First-principles data

At the DFT-r2SCAN level, BeKP3O9 in P2_12_12_1, no. 19 (evaluated at temperature T = 300 K) shows a lattice thermal conductivity along the a axis within a single 100 nm grain of 1.6 W/m-K and a b-axis lattice thermal conductivity of a single 100 nm grain of 1.5 W/m-K.